Calculated properties

dried amorphous SiO2, with strained, exposed Si and 1.4 free OH per nm², C atom (bonded to 3 H and Si; C-Si 1.85 Å) of intact adsorbed SiMe2(NMe2)2, coverage 0.69 per nm² by r²SCAN ΔSCF on r²SCAN+rVV10 geometries (remark: not checked against measurements; one small patch, and a learned potential made the glass; the surface is metastable, as it has a lower form) → C 1s BE shift referenced to C attached to 3 H and one Si in BDMADMS vapor 1.17 eV, initial-state contribution to the C 1s core-level shift relative to C bonded to 3 H and Si in gas-phase SiMe2(NMe2)2 1.86 eV, relaxation part of the C 1s BE shift with respect to C bonded to 3 H and one Si in gas-phase BDMADMS -0.69 eV